Calculated properties

HSE06 with spin–orbit coupling gives AlP/GaP on Al0.375Ga0.625P(001) a conduction-band edge of GaP above that of AlP of 0.580 eV, a valence-band edge of AlP above that of GaP of -0.612 eV, a computed band gap Eg of AlP of 2.222 eV and a computed band gap Eg of GaP of 2.190 eV. In experiments on the interface of AlP with GaP (zincblende), the valence band offset is 0.55 eV (GaP's edge is the higher).
r²SCAN+rVV10 with HSE06 band edges predicts that InGaP2 (100) [zincblende (110)]/AgIn5Se8 (001) has a valence-band edge of InGaP2 above that of AgIn5Se8 of 0.37 eV and a conduction-band edge of InGaP2 above that of AgIn5Se8 of 0.97 eV.
a dielectric-dependent hybrid with spin–orbit coupling gives the LaY0.75Ga0.25O3–lanthanum scandate heterointerface on a (001) BaSn0.75Ti0.25O3 substrate a valence-band edge of LaY0.75Ga0.25O3 above that of LaScO3 of 0.041 eV, a computed band gap Eg of LaY0.75Ga0.25O3 of 6.387 eV and a computed band gap Eg of LaScO3 of 6.117 eV.
r²SCAN+rVV10 with HSE06 band edges gives HgCdTe2 (001) [zincblende (100)] contacted by cubic tantalum nitride (100) (remark: this method failed a lab check: a barrier's change between two metals on one substrate) a ΦBn of -0.45 eV and a ΦBp of 0.88 eV.
r²SCAN gives hafnium oxide with a crystalline Ir3Cu overlayer, with 2 interfacial O atoms per nm² (remark: a learned potential made the glass; this method failed its lab check) a metal gate effective work function of 5.191 eV.
r²SCAN+rVV10 predicts that Fm-3m YB12(110) on Fm-3m LiI(110) (remark: this method failed a lab check: work of separation) has an ideal work of separation (W_sep) of 0.72 J/m2.
r²SCAN+rVV10 with HSE06 band edges gives orthorhombic perovskite barium titanate (100) contacted by zirconium disilicide (010) (remark: this method failed a lab check: a barrier's change between two metals on one substrate) a ΦBn of 0.32 eV and a ΦBp of 3.19 eV.
r²SCAN+rVV10 with HSE06 band edges gives scandium(III) sulfide (001)/CuBSe2 (101) a valence-band edge of Sc2S3 above that of CuBSe2 of -0.98 eV and a conduction-band edge of Sc2S3 above that of CuBSe2 of -1.39 eV.
r²SCAN+rVV10 with dielectric-dependent hybrid r²SCAN band edges gives I-42d ZnGeAs2(110) on P-4m2 Si3Ge(112) [diamond structure (110)] (remark: not checked against measurements) a valence-band edge of ZnGeAs2 above that of Si3Ge of -0.07 eV and a conduction-band edge of ZnGeAs2 above that of Si3Ge of 0.11 eV.
r²SCAN predicts that zirconia with a crystalline Ti3HfN4 overlayer, with 7 interfacial O atoms per nm² (remark: a learned potential made the glass) has a vacuum WF of the gate electrode with the dielectric removed of 6.157 eV.
r²SCAN+rVV10 predicts that a film of Ti3B4 (001) on tantalum disilicide (10-10) has an ideal work of separation (W_sep) of 3.69 J/m2, a closest atomic contact across the interface of 2.12 angstrom and a Φ(Ti3B4) − Φ(TaSi2) of -0.82 eV.
HSE06 with spin–orbit coupling gives AlAs0.5P0.5/GaAs on GaAs0.875P0.125(001) a conduction-band edge of GaAs above that of AlAs0.5P0.5 of 0.168 eV, a valence-band edge of AlAs0.5P0.5 above that of GaAs of -0.802 eV, a computed band gap Eg of AlAs0.5P0.5 of 1.969 eV and a computed band gap Eg of GaAs of 1.335 eV.
r²SCAN+rVV10 predicts that a film of yttrium dodecaboride (100) on SrTiN2 (001) has a closest atomic contact across the interface of 1.46 angstrom and an interface dipole of 4.13 eV.
r²SCAN+rVV10 with HSE06 band edges gives P4/mmm TiAl(110) on I-42d CdSnAs2(100) (remark: this method failed a lab check: a barrier's change between two metals on one substrate) a ΦBn of -0.32 eV and a ΦBp of 0.51 eV.
r²SCAN+rVV10 gives the palladium (100)–monolayer germanium monosulfide interface (remark: the sheet didn't stay whole) an energy per unit area to separate the interface into unrelaxed slabs of 3.173 J/m2, a vertical separation dz at the interface of 1.75 angstrom, a work function Φ of the contact of 5.170 eV and a vacuum level (VL) shift due to the added sheet of -0.844 eV.
r²SCAN+rVV10 predicts that a film of scandium monosilicide (111) on zirconium disulfide (0001) has a closest atomic contact across the interface of 2.43 angstrom and an interface dipole of -1.26 eV.
HSE06 with spin–orbit coupling gives the Ga0.375Al0.625As–AlP0.625As0.375 heterointerface on a (110) AlAs substrate a conduction-band edge of AlP0.625As0.375 above that of Ga0.375Al0.625As of -0.396 eV, a valence-band edge of Ga0.375Al0.625As above that of AlP0.625As0.375 of 0.399 eV, a computed band gap Eg of Ga0.375Al0.625As of 1.967 eV and a computed band gap Eg of AlP0.625As0.375 of 1.970 eV.
r²SCAN+rVV10 predicts that silver (111)/scandium phosphate (100) (zircon type) has a film–substrate separation of 2.38 angstrom.
r²SCAN+rVV10 gives a film of titanium aluminide (001) on indium disilicate (110) (remark: this method failed a lab check: work of separation) an ideal work of separation (W_sep) of 3.27 J/m2.
r²SCAN+rVV10 with HSE06 band edges predicts that gallium selenide (0001) (P6_3/mmc) contacted by Ti2AlC (0001) (remark: this method failed a lab check: a barrier's change between two metals on one substrate) has a ΦBn of 1.32 eV and a ΦBp of 0.48 eV.
r²SCAN with HSE06 band edges predicts that zirconia with an AgTi overlayer (remark: a learned potential made the glass; doubtful) has a ΦBp of 4.083 eV.
r²SCAN with HSE06 band edges gives AuZn on SiGe(110) (remark: this method failed its lab check) a ΦBn of 0.84 eV and a ΦBp of 0.20 eV.
r²SCAN+rVV10 gives a film of CuAl (10-1) on tantalum(V) nitride (001) (remark: this method failed a lab check: work of separation) an ideal work of separation (W_sep) of 2.45 J/m2.
HSE06 with spin–orbit coupling gives the Al0.9375Ga0.0625As0.6875P0.3125–gallium arsenide heterointerface on a (001) GaAs substrate a conduction-band edge of GaAs above that of Al0.9375Ga0.0625As0.6875P0.3125 of 0.028 eV, a valence-band edge of Al0.9375Ga0.0625As0.6875P0.3125 above that of GaAs of -0.648 eV, a computed band gap Eg of Al0.9375Ga0.0625As0.6875P0.3125 of 1.924 eV and a computed band gap Eg of GaAs of 1.304 eV.
r²SCAN+rVV10 with HSE06 band edges gives Ga(010) on ThO2(111) (fluorite structure) a ΦBn of 2.92 eV.
r²SCAN+rVV10 gives a film of cubic lead titanate (110) on InGaN2 (100) [wurtzite (11-20)] an ideal work of separation (W_sep) of 1.60 J/m2, a closest atomic contact across the interface of 1.88 angstrom and an interface dipole of -1.58 eV.
r²SCAN+rVV10 gives a film of TaNi2 (001) on 6H silicon carbide (10-10) a closest atomic contact across the interface of 2.02 angstrom and an interface dipole of -0.07 eV.
r²SCAN with HSE06 band edges gives gallium phosphide (001) covered by lanthanum monosulfide (remark: this method failed its lab check) a ΦBn of 0.92 eV and a ΦBp of 1.31 eV.
r²SCAN with HSE06 band edges gives germanium (001) covered by chromium monoboride (remark: this method failed its lab check) a ΦBn of 0.56 eV and a ΦBp of 0.09 eV.
r²SCAN with HSE06 band edges predicts that zirconia with a largely disordered Re3Ca overlayer (remark: a learned potential made the glass; doubtful) has a ΦBp of 4.254 eV.
r²SCAN+rVV10 gives a film of SrAg5 (10-10) on monoclinic zirconia (110) (remark: this method failed a lab check: work of separation) an ideal work of separation (W_sep) of 1.29 J/m2.
r²SCAN+rVV10 gives P63/mmc Ho(10-10) on P-4m2 Ga2AsP(001) [zincblende (100)] (remark: this method failed a lab check: work of separation) an ideal work of separation (W_sep) of 2.91 J/m2.